Simulation summary

| compound | method | remark | log10 of the doping limit per cm³ |
|---|---|---|---|
| Ge grown at 600 °C and doped with Ga to 10^20 cm⁻³ | VASP (PBEsol with hybrid band edges) | in holes, at the solubility limit | 20.39 |
| lithium-doped ZnTe with a dopant concentration of 10^17.5 cm⁻³, grown at 600 °C and anion share 1 | VASP (PBEsol with hybrid band edges) | in holes, at the solubility limit | 17.84 |
| beryllium-doped GaAs with a dopant concentration of 10^20.18 cm⁻³, grown at 900 °C and anion share 0.6 | HSE (33% exact exchange) defect energies in mass action | in holes, at the solubility limit | 20.11 |
| tantalum-doped WSe<sub>2</sub> with a dopant concentration of 10^20.65 cm⁻³, grown at 1000 °C and anion share 0.6 | HSE06 defect energies with mass action | in holes, at the solubility limit | 20.92 |
| WS2 with 5% MoS2, doped with 10^20.6 cm⁻³ Nb, grown at 1100 °C with anion share 0.87 | HSE06 defect energies with mass action | in holes, at the solubility limit | 20.70 |
| SnS, doped with 10^18.56 cm⁻³ Na, grown at 300 °C with anion share 1 | Our DFT code (r2SCAN) | in holes, at the solubility limit | 20.09 |
| niobium-doped MoSe<sub>2</sub> with a dopant concentration of 10^20 cm⁻³, grown at 1100 °C and anion share 0.65 | VASP (PBEsol with hybrid band edges) | in holes, at the solubility limit | 20.77 |
| solid solution of 40 mol% AlAs in GaAs, Be-doped at a level of 10^17.6 cm⁻³, after growth at 900 °C with anion share 0.5 | VASP (PBEsol with hybrid band edges) | in holes, at the solubility limit | 19.55 |
| zinc-doped GaAs with a dopant concentration of 10^18.3 cm⁻³, grown at 800 °C and anion share 0.94 | VASP (PBEsol with hybrid band edges) | in holes, at the solubility limit | 19.93 |
| Ge, doped with 10^19.9 cm⁻³ B and 10^16 cm⁻³ P, grown at 900 °C with 10^−4 bar of hydrogen, annealed at 600 °C | VASP (PBEsol with hybrid band edges) | in holes, at the solubility limit | 18.73 |
| 4H-SiC with aluminum and germanium doping concentrations of 10^20.5 and 10^19.8 cm^-3, respectively, grown at 2200 °C and anion share 1 | VASP (PBEsol) | in holes, at the solubility limit | 20.70 |
| CdTe, doped with 10^17.4 cm⁻³ P, grown at 420 °C with anion share 0.2 | VASP (PBEsol with hybrid band edges) | in holes, at the solubility limit | 16.17 |
| MoS2 with 5% WS2, doped with 10^20.6 cm⁻³ Nb and 10^16.3 cm⁻³ O, grown at 1100 °C with anion share 0.75 and 10^−4 bar of hydrogen, annealed at 675 °C | Our DFT code (r2SCAN) | hydrogen from H2 or its compound with the anion, whichever gives it the lower chemical potential; in holes, at the solubility limit | 20.85 |
| GaSe, doped with 10^17.6 cm⁻³ Zn and 10^20.5 cm⁻³ Te, grown at 900 °C with anion share 1 | VASP (PBEsol with hybrid band edges) | in holes, at the solubility limit | 15.70 |
| 400 °C-annealed GaAs with an AlAs content of 35% and zinc doping of 10^16.4 cm⁻³ (growth conditions: 675 °C, anion share 0.38, 10^−1 bar hydrogen) | Our DFT code (r2SCAN) | in holes, at the solubility limit | 19.90 |
| GaAs, doped with 10^18 cm⁻³ Zn, grown at 650 °C with anion share 0.5 | Our DFT code (r2SCAN) | in holes, at the solubility limit | 20.41 |
| sodium-doped SnSe with a dopant concentration of 10^18.92 cm⁻³, grown at 350 °C and anion share 1 | VASP (PBEsol with hybrid band edges) | in holes, at the solubility limit | 19.62 |
| diamond (C) with 10^19.65 cm⁻³ of boron incorporated during growth at 1700 °C | VASP (PBEsol) | in holes, at the solubility limit | 20.32 |
| GaSb, doped with 10^19.95 cm⁻³ Zn, grown at 700 °C with anion share 0.9 | VASP (PBEsol with hybrid band edges) | in holes, at the solubility limit | 20.46 |
| beryllium-doped BP with a dopant concentration of 10^19.6 cm⁻³, annealed at 600 °C after growth at 1100 °C, an anion share of 0.5 and a hydrogen partial pressure of 10^−1 bar | VASP (PBEsol with hybrid band edges) | in holes, at the solubility limit | 18.64 |
| solid solution of 50 mol% GaP in GaAs, Zn-doped at a level of 10^18.95 cm⁻³, after growth at 1000 °C with anion share 0.45 | Our DFT code (r2SCAN) | in holes, at the solubility limit | 20.56 |
| MoS2 with 30% WS2, doped with 10^20.7 cm⁻³ Nb, grown at 1100 °C with anion share 0.88 and 10^−4 bar of hydrogen, annealed at 675 °C | Our DFT code (r2SCAN) | hydrogen from H2 or its compound with the anion, whichever gives it the lower chemical potential; in holes, at the solubility limit | 20.89 |
| 4H-SiC, doped with 10^18.7 cm⁻³ Al, grown at 1700 °C with anion share 1 | VASP (PBEsol with hybrid band edges) | in holes, at the solubility limit | 17.19 |
| 550 °C-annealed WSe<sub>2</sub> with a MoSe<sub>2</sub> content of 20% and niobium doping of 10^20.65 cm⁻³ (growth conditions: 1100 °C, anion share 0.75, 10^−4 bar hydrogen) | VASP (PBEsol with hybrid band edges) | in holes, at the solubility limit | 20.83 |
| tantalum-doped WS<sub>2</sub> with a dopant concentration of 10^20 cm⁻³, grown at 900 °C and anion share 0.6 | HSE06 defect energies with mass action | in holes, at the solubility limit | 20.60 |
| solid solution of 30 mol% WS<sub>2</sub> in WSe<sub>2</sub>, Nb-doped at a level of 10^19.7 cm⁻³, after growth at 950 °C with anion share 0.7 | VASP (PBEsol with hybrid band edges) | in holes, at the solubility limit | 20.61 |
| beryllium-doped BAs with a dopant concentration of 10^18.85 cm⁻³, annealed at 700 °C after growth at 900 °C, an anion share of 0.5 and a hydrogen partial pressure of 10^−1 bar | HSE06 (33% exact exchange in cubic BN) defect energies in mass action | in holes, at the solubility limit | 19.02 |
| SnS co-doped with 10^19.95 cm⁻³ Na and 10^19.6 cm⁻³ Sb and grown at 375 °C with an anion share of 1 | VASP (PBEsol with hybrid band edges) | in holes, at the solubility limit | 19.87 |